Simulation summary

Task: estimate the DFT-r2SCAN result for CaTiAs2O8 (P-3).
Answer: ΔEf -2.21 eV per atom

Task: estimate the MACE-MPA-0 (machine-learned potential) result for TaW4CrN6 (P-6m2).
Answer: ΔEf -0.40 eV per atom

Q: What does DFT (LDA) give for CsCl-type PuS (remark: doubtful: it includes the strain energy of another functional's geometry)?
A: The ΔEf is -1.63 eV per atom.
In experiments on PuS (Fm-3m), the formation enthalpy is -105 kcal/mol (298 K).

Q: What does AM05 give for Sr2SnGeP4 (I-4)?
A: The ΔEf is -0.54 eV per atom.

Task: estimate the DFT (LDA) result for Al4GaAs5 (I-4).
Answer: ΔEf -0.44 eV per atom

Q: What does DFT-HSE06 give for Nb2WVSe8 (Cmmm) (remark: doubtful: it includes the strain energy of another functional's geometry)?
A: The ΔEf is -0.59 eV per atom.

Task: estimate the r²SCAN+rVV10 result for NbMnSb (P4/nmm) (remark: doubtful: it includes the strain energy of another functional's geometry).
Answer: ΔEf 0.03 eV per atom

Q: What does PET-OMAD-S (machine-learned potential) give for Mo2Zn2C (P63/mmc)?
A: The ΔEf is 0.03 eV per atom.

Q: What does DFT-PBEsol give for Pt3Ni3Zn2 (Pmmm)?
A: The ΔEf is -0.26 eV per atom.

Q: What does DFT (LDA) give for AlSi4Mo5 (P4/mmm) (remark: doubtful: it includes the strain energy of another functional's geometry)?
A: The ΔEf is -0.12 eV per atom.

Q: What does DFT-PBEsol give for Hg2Sn2AsSb3 (Amm2)?
A: The ΔEf is 0.08 eV per atom.

Task: estimate the PET-OMAD-S (machine-learned potential) result for W2Mo2P5As3 (Cm).
Answer: ΔEf -0.38 eV per atom

Task: estimate the r²SCAN+rVV10 result for HfPt2SSe5 (P3m1).
Answer: ΔEf -0.82 eV per atom

Task: estimate the DFT-r2SCAN result for Ir3Cu2 (R-3m).
Answer: ΔEf 0.07 eV per atom

Task: estimate the rVV10 result for C8H7NS2 (P21).
Answer: ΔEf -0.05 eV per atom

Task: estimate the PET-OMat-S+D3(BJ) (machine-learned potential) result for CsAuTeSe2 (C2/c).
Answer: ΔEf -0.46 eV per atom

Task: estimate the SevenNet-0 (machine-learned potential) result for Zn5MnPt6 (Immm) (remark: not the ground state).
Answer: ΔEf -0.53 eV per atom

Q: What does DFT-HSE06 give for Ag2InGaS4 (P-3m1)?
A: The ΔEf is -0.46 eV per atom.

Task: estimate the SevenNet-l3i5 (machine-learned potential) result for Y3Sc3C2 (C2/m) (C2/m order with 61% unlike pairs).
Answer: ΔEf -0.36 eV per atom

Task: estimate the BEEF-vdW result for SrPt4Sn (F-43m).
Answer: ΔEf -0.58 eV per atom

Task: estimate the DFT-r2SCAN result for InAl4BP6 (Cm).
Answer: ΔEf -0.47 eV per atom

Q: What does PET-OMat-S (machine-learned potential) give for BaLa5S8 (I-4)?
A: The ΔEf is -2.17 eV per atom.

Q: What does SCAN+rVV10 give for BaOsF6 (R-3m) (remark: doubtful: it includes the strain energy of another functional's geometry)?
A: The ΔEf is -2.80 eV per atom.

Task: estimate the MS0 result for LaPt2Al2 (P4/nmm) (remark: doubtful: it includes the strain energy of another functional's geometry).
Answer: ΔEf -1.19 eV per atom

Task: estimate the DFT (LDA) result for Li2GeBr4 (I4/mmm) (remark: doubtful: it includes the strain energy of another functional's geometry).
Answer: ΔEf -1.16 eV per atom

Task: estimate the r²SCAN+D3(BJ) result for Nb2WTe6 (C2/m).
Answer: ΔEf -0.36 eV per atom

Task: estimate the DFT-HSE06 result for ZnMg2S3 (P3m1).
Answer: ΔEf -1.33 eV per atom

Q: What does DFT-HSE06 give for FeSi-type CoSi?
A: The ΔEf is -0.38 eV per atom.
As measured, it has a formation enthalpy of -24 kcal/mol (FeSi type).

Task: estimate the MACE-MPA-0 (machine-learned potential) result for GaIn4As2Sb3 (I-4m2).
Answer: ΔEf -0.16 eV per atom

Task: estimate the MACE-MPA-0 (machine-learned potential) result for AgAuGa2Te8 (P-1).
Answer: ΔEf -0.11 eV per atom

Task: estimate the PET-OMat-S (machine-learned potential) result for NiCo5Ge3 (P6_3/mcm).
Answer: ΔEf -0.13 eV per atom

Task: estimate the DFT-PBEsol result for Pt2NiCo3 (C2/m).
Answer: ΔEf -0.02 eV per atom